DFT results

r2SCAN predicts that a neutral Y vacancy in La2YLuO6 [P21/c] (40-atom cell, from the pure elements) has a ΔE_f of 13.8 eV.
r2SCAN predicts that the (0001) surface plane of Hf₆In₂N [P3̄m1] (d_slab = 10.2 Å) has a work function φ of 4.3 eV.